First-principles data

Calculations on the ligand transfer F* + TiBr4 → Br* + TiFBr3, which hands Br to a top Zr atom (originally bonded to 6 F) on β-ZrF4(100) slab (1.54 nm² cell) with r2SCAN+rVV10 yield a product-state length of the new Br-Zr bond of 2.47 Å.